{"compound": "In₄PAs₂Sb", "space_group": "I4̄, no. 82", "system": "neutral arsenic antisite on the antimony site, relative to the pure elements, supercell of 32 atoms", "method": "MACE-MPA-0 (machine-learned potential)", "defect formation energy [eV]": -0.3}
{"compound": "BaZrP₂", "space_group": "R3̄m, no. 166", "system": "neutral missing zirconium atom, relative to the pure elements, supercell of 28 atoms", "method": "PET-OMAD-S (machine-learned potential)", "defect formation energy [eV]": 7.3}
{"compound": "HfZrPd₄In₂", "space_group": "P6̄m2, no. 187", "system": "neutral indium antisite on the palladium site (next to 3 Hf, 3 In, 4 Pd and 1 Zr), relative to the pure elements, supercell of 32 atoms", "method": "rMS-RPBEl", "remark": "doubtful: it includes the strain energy of another functional's geometry", "defect formation energy [eV]": 1.0}
{"compound": "Cd₂Zn₃S₃Se₂", "space_group": "Imm2, no. 44", "system": "neutral missing cadmium atom (next to 4 S), relative to the pure elements, supercell of 30 atoms", "method": "MACE-MPA-0 (machine-learned potential)", "defect formation energy [eV]": 2.7}
{"compound": "W₃VS₅Se₃", "space_group": "Pm, no. 6", "system": "neutral tungsten antisite on the selenium site (site 3 of 3), relative to the pure elements, supercell of 24 atoms", "method": "HSE06", "remark": "doubtful: it includes the strain energy of another functional's geometry", "defect formation energy [eV]": 4.2}
{"compound": "V₈Ni", "space_group": "I4/mmm, no. 139", "system": "neutral missing vanadium atom (8-fold site), V-rich environment, 27 atoms per supercell", "method": "PBEsol", "defect formation energy [eV]": 2.9}
{"compound": "Zr2Ti3NbN6", "space_group": "Pmm2", "system": "neutral Ti-on-Zr antisite (site 2 of 2), 48-atom cell, from the pure elements", "method": "r2SCAN+rVV10", "defect formation energy [eV]": -0.2}
{"compound": "Cs₄ClI₃", "space_group": "Cmmm, no. 65", "system": "neutral native iodine interstitial, relative to the pure elements, supercell of 32 atoms", "method": "MACE-MPA-0 (machine-learned potential)", "remark": "doubtful: the cell, or its vacuum, may be too small for this result", "defect formation energy [eV]": -0.2}
{"compound": "Sr2Pd4GeBi3", "space_group": "P-4m2", "system": "neutral Pd vacancy (site 2 of 3), 30-atom cell, from the pure elements", "method": "r²SCAN", "defect formation energy [eV]": 0.7}
{"compound": "Y2Zn6Ge3", "space_group": "P31m", "system": "neutral Ge interstitial, 33-atom cell, from the pure elements", "method": "HSE06", "remark": "doubtful: it includes the strain energy of another functional's geometry", "defect formation energy [eV]": 3.4}
{"compound": "UPd₅Al₂", "space_group": "Fmmm, no. 69", "system": "neutral missing aluminum atom, relative to the pure elements, supercell of 32 atoms", "method": "SevenNet-0 (machine-learned potential)", "defect formation energy [eV]": 1.5}
{"compound": "Pt₃Cu₄", "space_group": "R3, no. 146", "system": "neutral boron interstitial defect, Pt-rich environment, 28 atoms per supercell", "method": "PBEsol", "defect formation energy [eV]": 0.3}
{"compound": "Ga2MnWO8", "space_group": "Cmmm", "system": "neutral O vacancy (next to 2 Ga and 1 W), 24-atom cell, from the pure elements", "method": "PBEsol", "defect formation energy [eV]": 4.2}
{"compound": "La₁₄YAl", "space_group": "P4/mmm, no. 123", "system": "neutral missing lanthanum atom (site 1 of 5), relative to the pure elements, supercell of 32 atoms", "method": "r²SCAN", "defect formation energy [eV]": 1.2}
{"compound": "Ta₃V₃Rh₂", "space_group": "R32, no. 155", "system": "neutral missing rhodium atom, relative to the pure elements, supercell of 32 atoms", "method": "PET-MAD-S 1.6 (machine-learned potential)", "defect formation energy [eV]": 4.5}
{"compound": "Mg₂Sc₆CO", "space_group": "Fm3̄m, no. 225", "system": "neutral missing carbon atom, relative to the pure elements, supercell of 40 atoms", "method": "MACE-MPA-0 (machine-learned potential)", "defect formation energy [eV]": 2.5}
{"compound": "Ga₈PAs₇", "space_group": "Cmm2, no. 35", "system": "neutral missing gallium atom (site 3 of 4), relative to the pure elements, supercell of 32 atoms", "method": "LDA", "remark": "doubtful: it includes the strain energy of another functional's geometry", "defect formation energy [eV]": 3.6}
{"compound": "In₄PAsSb₂", "space_group": "I4̄2m, no. 121", "system": "neutral native arsenic interstitial, relative to the pure elements, supercell of 32 atoms", "method": "PET-OMat-S+D3(BJ) (machine-learned potential)", "defect formation energy [eV]": 1.9}
{"compound": "SnGe₈Si₃", "space_group": "Pmm2, no. 25", "system": "neutral missing silicon atom (site 2 of 3), relative to the pure elements, supercell of 24 atoms", "method": "HSE06", "remark": "doubtful: it includes the strain energy of another functional's geometry", "defect formation energy [eV]": 3.3}
{"compound": "Hf₂ZrAl", "space_group": "P4/mmm, no. 123", "system": "neutral missing zirconium atom, relative to the pure elements, supercell of 32 atoms", "method": "PET-OMAD-S (machine-learned potential)", "defect formation energy [eV]": 2.2}
{"compound": "Zr2ZnN", "space_group": "P63/mmc", "system": "neutral Zr vacancy, 32-atom cell, from the pure elements", "method": "PET-MAD-S 1.6 (machine-learned potential)", "defect formation energy [eV]": 3.3}
{"compound": "layered perovskite potassium tetrafluorozincate", "system": "neutral oxygen interstitial defect, relative to the pure elements, supercell of 35 atoms", "method": "r²SCAN", "defect formation energy [eV]": 2.5}
{"compound": "La₆In₂Al", "space_group": "P31m, no. 157", "system": "neutral missing indium atom, relative to the pure elements, supercell of 27 atoms", "method": "AM05", "remark": "doubtful: it includes the strain energy of another functional's geometry", "defect formation energy [eV]": 1.8}
{"compound": "TiCo₂NiSi₂", "space_group": "P2₁/m, no. 11", "system": "neutral cobalt antisite on the nickel site, relative to the pure elements, supercell of 24 atoms", "method": "r²SCAN", "defect formation energy [eV]": 0.3}